Calculated properties

crystal	space group	case	method	remark	defect formation energy [eV]
Rb2PdN2O4Cl2	Cmce, orthorhombic	neutral copper interstitial defect (Cu_{i}), 44-atom cell, from the pure elements	r2SCAN+D3(BJ)	-	1.97
ScPdNi4	F-43m	neutral Pd-on-Ni antisite, 24-atom cell, from the pure elements	HSE06	doubtful: it includes the strain energy of another functional's geometry	-0.20
Ru3Rh2CoAl6	Immm	neutral Rh vacancy, 24-atom cell, from the pure elements	HSE06	doubtful: it includes the strain energy of another functional's geometry	3.67
Cd2SeTe	Pmm2, orthorhombic	neutral vacant tellurium site (Va_{Te}) (site 1 of 3), 24-atom cell, from the pure elements	LDA	-	2.48